First-principles data

Calculations on Fe5BGe2 in I4/mcm (+3% biaxial strain in the (100) plane) with DFT (PBEsol) yield a mean atomic volume of 11.3 Å^3/atom. Calculations on Ta2Ru in C2/m (+1.2% uniaxial strain along [100]) with HSE06 hybrid DFT yield a density of electronic states g(E) within roughly 0.2 eV on either side of the Fermi level of 0.480 states/eV per atom, an energy difference ΔE with respect to the unstrained lattice of 1.759 meV/atom and an axial stress under uniaxial loading (tensile positive) of 2.746 GPa. Calculations on ZrScCu in P4/nmm with DFT (PBEsol) yield a density of electronic states g(E) within roughly 0.2 eV on either side of the Fermi level of 1.204 states/eV per atom. Calculations on ZrP<sub>2</sub>O<sub>6</sub>H<sub>2</sub> in P-3m1 with HSE06+D3 yield a calculated lowest direct bandgap of 6.170 eV. Calculations on In<sub>2</sub>Al<sub>4</sub>P<sub>3</sub>Sb<sub>3</sub> in P3m1 with r2SCAN meta-GGA yield a formation enthalpy of -0.35 eV per atom. With MVS, we obtain for Ta3Cr4 in I4/mmm (on the lattice of Ta3Nb4) a spin polarisation of the electronic states near the Fermi level of -7.50 % and a maximum spin magnetic moment on a single atom of 3.280 μ_B. With DFT (PBEsol), we obtain for Nd<sub>2</sub>CoO<sub>4</sub> in I4/mmm a formation enthalpy of -2.66 eV per atom. Calculations on CaYAu<sub>2</sub>Ga<sub>4</sub> in Amm2 with LAK yield a density of electronic states g(E) within roughly 0.2 eV on either side of the Fermi level of 0.210 states/eV per atom. With HSE06+D3, we obtain for C<sub>3</sub>H<sub>12</sub>GaN in R3m (external pressure of 2 GPa) a calculated band gap of 6.80 eV. With HSE06 hybrid DFT, we obtain for Ni3Pd2CuSn2 in Pm (remark: doubtful: it includes the strain energy of another functional's geometry) a formation enthalpy of -0.28 eV per atom. Calculations on MgZn<sub>3</sub>Se<sub>4</sub> in P-43m with PET-MAD-S 1.6+D3(BJ) (machine-learned potential) (remark: without LO-TO splitting) yield an ω<sub>max</sub>(Γ) of 312 1/cm. Calculations on RuIrO<sub>4</sub> in Pmn2<sub>1</sub> (biaxial ε<sub>∥</sub> = +1.2%, (001) plane) with r2SCAN meta-GGA yield an energy difference ΔE with respect to the unstrained lattice of 3.076 meV/atom and a mean in-plane normal stress in the tension-positive convention of 3.943 GPa.